Calculated properties

formula	space group	method	remark	result
MgMnIrPt	F-43m	GGA-PBEsol	not the ground state	elastic stiffness coefficient c12 158.8 GPa; elastic stiffness coefficient c44 122.8 GPa; maximum atom-resolved spin moment 3.466 Bohr magnetons; Poisson's ratio νH in the Hill approximation 0.317; longitudinal wave speed cL in a polycrystal 4.588 km/s; transverse sound velocity vt of the polycrystalline aggregate 2.376 km/s
FeSiAl	I4mm	GGA-PBEsol	-	elastic stiffness coefficient c12 157.1 GPa; elastic stiffness coefficient c13 120.2 GPa; elastic stiffness coefficient c33 250.5 GPa; elastic stiffness coefficient c44 158.6 GPa; maximum atom-resolved spin moment 0.996 Bohr magnetons; magnetocrystalline anisotropy energy E_MCA (positive favors an easy axis) -0.046 meV/atom